First-principles data

According to MS2, Hf₂P₃I₃ (Pm, #6) (remark: doubtful: it includes the strain energy of another functional's geometry) has a ΔH_f of -0.44 eV per atom.